formula  symmetry  method  net magnetic moment μ [Bohr magnetons per atom]  measured
Ti₂NbGaB₄  P3m1, no. 156  PBE  0.00  -
K2ZnF4  I4/mmm  r²SCAN  0.00  -
B-beta cesium tin iodide  -  r²SCAN+rVV10  0.00  -
YRhH4  Cmcm  PBEsol  0.00  -
BaGa4  I4/mmm  r²SCAN  0.00  -
Cs₂NaSbF₆  Fm3̄m, no. 225  r²SCAN+rVV10  0.00  -
KAsP₂O₈  C2/m, no. 12  r²SCAN  0.00  -
MgGa₂Sb₂Te  P6₃/mmc, no. 194  rev-vdW-DF2  0.00  -
NaPt₂Zn₃  P6/mmm, no. 191  PBE  0.00  -
beta-strontium cyanamide  R3̄m, no. 166  optB86b-vdW  0.00  -
Li₂CaSnS₄  I4̄2m, no. 121  PBEsol  0.00  -
GaPN2  Cc  HSE06  0.00  -
Cd2InAlS4  I-42m  HSE06  0.00  -
NbCuB4  R-3m  r²SCAN  0.00  -
NaSnS₂  I4̄2m, no. 121  r²SCAN  0.00  -
PdAg₅HgIn  P4/mmm, no. 123  r²SCAN  0.00  -
PbMg₂SnO₆  R3, no. 146  HSE06  0.00  -
LiBi(TeO₃)₂  Pc, no. 7  r²SCAN  0.00  -
Ca₃PtN  Cmcm, no. 63  r²SCAN+rVV10  0.00  -
RbSb(BF₄)F₃  P2₁, no. 4  r²SCAN  0.00  -
V5Ni3P4  Pm  r²SCAN  0.00  -
NaPtGa  Pnma  r²SCAN  0.00  -
manganese monosilicide  P4/mmm, no. 123  r²SCAN  0.00  MnSi (phase not stated): saturation moment per atom = 0.2 μB (spontaneous moment)
ZrNiZn₂  F4̄3m, no. 216  r²SCAN  0.00  -